At the r2SCAN on r2SCAN+rVV10 geometries level, the reaction B-O + CH3OH → B-OCH3 + H-O of one molecule with one B-O bond in borophosphosilicate glass (Si28B6P4O75, B:P:Si = 3:2:14) (for one 1.38 Å B–O bond chosen for a low-energy transition state, attacked B bonded to 3 O, leaving O bonded to 1 B and 1 Si with a bond angle of 127°) (remark: not checked against measurements; the glass is a bond-switching model) shows an E(pre-reaction complex) − E(empty glass) − E(free molecule) of -0.32 eV.
At the r2SCAN+rVV10 level, the reaction Ge-Se + HF → Ge-F + H-Se of one molecule with one Ge-Se bond in amorphous phase of GeSe (one bond selected for low E_product, r = 2.4 Å, θ(Ge–Se–Ge) = 94°, nearest neighbors of attacked Ge: 4 Se, of leaving Se: 2 Ge) (remark: not checked against measurements; a learned potential made the glass) shows an E(pre-reaction complex) − E(empty glass) − E(free molecule) of -0.20 eV.
At the PBE0-D3(BJ) on r2SCAN+rVV10 geometries level, the reaction Si-Si + CH3OH → Si-OCH3 + H-Si of one molecule with one Si-Si bond in amorphous hydrogenated silicon with 10 at.% hydrogen content (simulated as H12Si108) (reaction at one typical bond 2.36 Å long, with 4 Si around the attacked silicon and 4 Si around the outgoing one, whose remaining bonds lie 88°, 102° and 111° from the reacting bond) (remark: not checked against measurements; a learned potential made the glass; some cells of the glass have a lower form) shows an E(pre-reaction complex) − E(empty glass) − E(free molecule) of -0.12 eV.